Simulation summary

crystal & symmetry & case & method & remark & defect formation energy [eV] \\
\hline
Pt2Pd4B & Fddd & neutral Pt vacancy (V_Pt), supercell size: 28 atoms, reference: pure elements & TM & doubtful: it includes the strain energy of another functional's geometry & 1.84 \\
MgRh4Ge6 & I-42m & neutral Rh vacancy, 33-atom cell, from the pure elements & PBEsol & - & 2.54 \\
NiCu2Al & Cm & neutral Cu-on-Ni antisite (Cu_Ni), supercell size: 36 atoms, reference: pure elements & HSE06 & doubtful: it includes the strain energy of another functional's geometry & 0.24 \\
MnPdNi4 & F-43m & neutral Ni-on-Pd antisite, 24-atom cell, from the pure elements & MACE-MPA-0 (machine-learned potential) & - & 0.64 \\
K2NaRhH6 & P-3m1 & neutral K vacancy (V_K), supercell size: 30 atoms, reference: pure elements & SevenNet-l3i5 (machine-learned potential) & - & 1.18 \\
Rb2CaMgSb2 & P-4m2 & neutral Mg-on-Ca antisite (Mg_Ca), supercell size: 24 atoms, reference: pure elements & PET-OMat-S+D3(BJ) (machine-learned potential) & - & 0.76 \\
CdHg5Te6 & P3m1 & neutral Te vacancy (V_Te) (site 5 of 6), supercell size: 36 atoms, reference: pure elements & PBEsol+D3 & doubtful: it includes the strain energy of another functional's geometry & 2.75 \\
Mg2Rh5NiB2 & P4/mbm & neutral H at an interstitial site (H_i), supercell size: 40 atoms, reference: pure elements & SevenNet-0 (machine-learned potential) & - & -0.14 \\
Ag2ZnGeTe4 & I-42m & neutral Zn vacancy (V_Zn), supercell size: 32 atoms, reference: pure elements & HSE06 & doubtful: it includes the strain energy of another functional's geometry & 2.27 \\
Au3Ag & Cmmm & neutral Ag self-interstitial (Ag_i), 32-site supercell, μ_Au at the Au-rich limit & r2SCAN+SOC & doubtful: it includes the strain energy of another functional's geometry & 3.48 \\
MnFe9Co2 & P4/mmm & neutral Fe vacancy (site 4 of 4), 24-atom cell, from the pure elements & PBEsol & - & 2.43 \\
Mn2Ga2Ge & P-3m1 & neutral Ge interstitial, 30-atom cell, from the pure elements & PBEsol & - & 1.25 \\